[HSE06 hybrid DFT] baddeleyite-type HfO2, N_{O}-Mg_{Hf} pair, charge +2, spin 1/2, on the O site with 3 Hf at a mean 2.08 Å, about C1 symmetry, nucleus: Hf with 6 O at 2.00 to 2.26 Å and 1 N at 2.61 Å, 2.61 Å from the atom with the most spin (remark: the isotropic part lacks core polarization): ¹⁷⁷Hf A-tensor eigenvalue of smallest magnitude = -8.22 MHz, intermediate-magnitude principal value of the ¹⁷⁷Hf hyperfine tensor = -15.5 MHz, ¹⁷⁷Hf HFC principal value Aii (greatest in magnitude) = -16.9 MHz